Computed values

According to HSE06-D3(BJ)//r2SCAN+rVV10, the etch step (*Si)2(*SiCl)CCl + HCl(g) → (*Si)(*SiCl)CHCl + *SiCl (HCl breaking the C-Si back bond; C in place of the reacting Si atom) on Cl/Si(100)-(2×1) with Cl-Si-Si-Cl dimers (1.18 nm² cell) (remark: not checked against measurements) has an adsorption energy ΔE_ads of the unreacted species (more negative = more strongly bound) of -0.17 eV and an energy change on forming the product from the separated reactants of -0.28 eV.

According to RPBE//r2SCAN+rVV10, the reaction SiH2Cl2(g) + H* → SiH2Cl* + HCl(g) (exchange with a surface group; the two bonds swap partners) at a surface Ge atom on (111) face of germanium capped with hydrogen atoms (1.25 nm² cell) (remark: not checked against measurements) has an E_ads of the unreacted molecule (negative = bound) of 0.20 eV, a net reaction energy including product desorption, from separated reactants to separated products of 0.74 eV, an energy of the adsorbed products relative to the separated reactants, before desorption of 0.77 eV and a product desorption energy of -0.03 eV.

At the ωB97M-V//r2SCAN+rVV10 level, the reaction (O)2GaEt* + H2O → (O)2Ga(OH)* + C2H6 (co-reactant's ligand exchange; following O-H* + GaEt3 → O-GaEt2* + C2H6 and then O-H* + O-GaEt2* → (O)2GaEt* + C2H6; the grafted Ga is bonded to two O and two OH of the surface) on OH-terminated β-Ga₂O₃(010) with 5.8 terminal OH/nm² plus 5.8 bridging OH/nm² (1.37 nm² cell) (remark: not checked against measurements) shows an E_ads of the unreacted molecule (negative = bound) of -1.13 eV, a net reaction energy including product desorption, from separated reactants to separated products of -0.44 eV, an E(separated products, best site found) − E(separated reactants) of -0.82 eV, an energy of the adsorbed products relative to the separated reactants, before desorption of -0.84 eV and a product desorption energy of 0.39 eV.

At the HSE06-D3(BJ)//r2SCAN+rVV10 level, the reaction In-O-H* + Hf(NMe2)4 → In-O-Hf(NMe2)3* + HNMe2 (next cycle's ligand exchange; following O-H* + InMe3 → O-InMe2* + CH4 and then O-InMe2* + H2O → O-InMe(OH)* + CH4 and then O-InMe(OH)* + H2O → O-In(OH)2* + CH4; the grafted In is bonded to one O and one OH of the surface) on α-cristobalite SiO₂(101) terminated by 4.9 non-geminal single silanol groups per nm² (1.63 nm² cell) (remark: not checked against measurements) shows an E_ads of the unreacted molecule (negative = bound) of -2.21 eV, a net reaction energy including product desorption, from separated reactants to separated products of -1.41 eV, an E(separated products, best site found) − E(separated reactants) of -1.72 eV, an energy of the adsorbed products relative to the separated reactants, before desorption of -2.82 eV and a product desorption energy of 1.41 eV.

At the ωB97M-V//r2SCAN+rVV10 level, the etch step *TiF2 + HF(g) → *TiF2-F + H (on 1 O) (HF splitting its H-F bond) on fluorinated (110) facet of rutile-phase TiO₂ bearing 5.2 terminally bonded and 5.2 bridge-bonded fluorine atoms per nm² (at a site where one Ti atom starts bonded to O at 1.86, O at 1.90, O at 1.90, O at 2.02, F at 1.97, F at 1.97 Å, 1.15 nm² cell) (remark: not checked against measurements; sensitive to the slab's thickness; the surface is metastable, as it has a lower form) shows an adsorption energy E_ads prior to reaction, with negative values for exothermic adsorption of -0.25 eV and an energy of the product relative to the separated reactants of 0.55 eV.

At the r2SCAN+rVV10 level, the ligand transfer F* + Sn(acac)2 → acac* + SnF(acac), which hands acac to a top Si atom (originally bonded to 3 N and 1 F) on (0001) surface of β-Si₃N₄ covered with 6.0 F/nm² and 6.0 NH/nm² (1.50 nm² cell) (remark: not checked against measurements) shows an adsorption energy E_ads prior to reaction, with negative values for exothermic adsorption of -0.73 eV, a ΔE from separated reactants to adsorbed products, prior to desorption of -0.27 eV and a ΔEr between separated reactants and separated products, surface in its lowest-lying structure found of 0.38 eV.

According to r2SCAN+rVV10, the reaction N-H* + AlMe3 → N-AlMe2* + CH4 (first ligand exchange) on AlN(101̄0) passivated with NH₂ on Al and H on N, one on each top-layer atom (0.93 nm² cell) (remark: not checked against measurements) has an E_ads of the unreacted molecule (negative = bound) of -1.47 eV and an E(separated products, best site found) − E(separated reactants) of -2.60 eV.

According to ωB97M-V//r2SCAN+rVV10, the reaction O-H* + HfCl4 → O-HfCl3* + HCl (first ligand exchange) on hydroxylated monoclinic HfO2(001), with 7.6 bridging OH per nm² (1.06 nm² cell) (remark: not checked against measurements) has an E_ads of the unreacted molecule (negative = bound) of -3.09 eV, a net reaction energy including product desorption, from separated reactants to separated products of -1.73 eV, an E(separated products, best site found) − E(separated reactants) of -2.31 eV, an energy of the adsorbed products relative to the separated reactants, before desorption of -2.19 eV and a product desorption energy of 0.46 eV.

According to r2SCAN+rVV10, the etch step (*Ge)(*GeH)(*Si)Si(OH) + HF(g) → (*GeH)(*Si)SiF(OH) + *GeH (HF breaking the Si-Ge back bond) on OH/H-terminated Si₀.₅Ge₀.₅(100) (OH on Si and H on Ge in each dimer, alternating sides of the row) (at the Si that starts bonded to O at 1.66, Si at 2.36, Ge at 2.39 and Ge at 2.47 Å, whose 2.39 Å bond breaks, 1.22 nm² cell) (remark: not checked against measurements; one random arrangement of the alloy) has an adsorption energy ΔE_ads of the unreacted species (more negative = more strongly bound) of -0.72 eV and an energy change on forming the product from the separated reactants of -0.79 eV.

According to r2SCAN+rVV10, the etch step *In + *OH + HI(g) → *In-I + H2O(g) (HI turning OH into H2O, with its I going to In) on amorphous InGaZnO4 with 6.9 OH per nm² (1.16 nm² cell) (remark: not checked against measurements; one patch of a glass that a learned potential made; the surface is metastable, as it has a lower form) has an adsorption energy E_ads prior to reaction, with negative values for exothermic adsorption of -0.48 eV, a reaction energy ΔE = E(separated products) − E(separated reactants) of -1.20 eV, a best-site net reaction energy including product desorption, relative to the separated reactants of -1.37 eV and a ΔE from separated reactants to adsorbed products, prior to desorption of -1.75 eV.

At the RPBE//r2SCAN+rVV10 level, the reaction O-H* + WF6 → O-WF5* + HF (first ligand exchange) on hydroxylated ZnO (wurtzite) (0001), 5.6 bridging OH/nm^2 (1.08 nm² cell) (remark: not checked against measurements; a more strongly bound state lies off this path; other bonds change too; the polar slab has an unscreened field) shows an E_ads of the unreacted molecule (negative = bound) of -1.42 eV.

At the rev-vdW-DF2//r2SCAN+rVV10 level, the etch step CH3F(g) → CH3 (on 2 Ni) + F (on 1 Si) (CH3F breaking its C-F bond) on pristine NiSi(010) (Pnma, b < a, c) (1.13 nm² cell) (remark: not checked against measurements; the surface is metastable, as it has a lower form) shows an adsorption energy E_ads prior to reaction, with negative values for exothermic adsorption of -0.22 eV and an energy of the product relative to the separated reactants of -1.95 eV.

At the RPBE//r2SCAN+rVV10 level, the ligand transfer F* + AlCl(CH3)2 → CH3* + AlFCl(CH3), which hands CH3 to a top Y atom (originally bonded to 8 F) on YF3(010) (1.66 nm² cell) (remark: not checked against measurements) shows an adsorption energy E_ads prior to reaction, with negative values for exothermic adsorption of -0.35 eV, a reaction energy ΔE = E(separated products) − E(separated reactants) of 1.06 eV, a ΔE from separated reactants to adsorbed products, prior to desorption of 0.19 eV and an E_des of the gaseous product of 0.86 eV.

According to r2SCAN+rVV10, the reaction SiH4(g) → SiH3* + H* (dissociative adsorption) at the two atoms of one dimer (bare Si and bare Si) on clean Si(001)-2×1 with a single As atom at the nearest non-bonded equivalent surface site (2.36 nm² cell) (remark: not checked against measurements) has an E_ads of the unreacted molecule (negative = bound) of -0.44 eV and an E(product) − E(separated reactants) of -2.32 eV.

According to rev-vdW-DF2//r2SCAN+rVV10, the reaction Ru(dmbd)(CO)3 → Ru(dmbd)(CO)2* + CO* (dissociative adsorption; dmbd = 2,3-dimethylbutadiene) on clean (110) surface of Ta (1.23 nm² cell) (remark: not checked against measurements) has an E_ads of the unreacted molecule (negative = bound) of -6.84 eV and an E(product) − E(separated reactants) of -7.20 eV.

At the rev-vdW-DF2//r2SCAN+rVV10 level, the ligand transfer F* + BCl3 → Cl* + BFCl2, which hands Cl to the added Hf atom (originally bonded to 6 F) on HfF₄ (100) with one HfF₄ unit added (1.52 nm² cell) (remark: not checked against measurements) shows an adsorption energy E_ads prior to reaction, with negative values for exothermic adsorption of -0.58 eV, a reaction energy ΔE = E(separated products) − E(separated reactants) of -0.27 eV, a ΔE from separated reactants to adsorbed products, prior to desorption of -0.45 eV and an E_des of the gaseous product of 0.18 eV.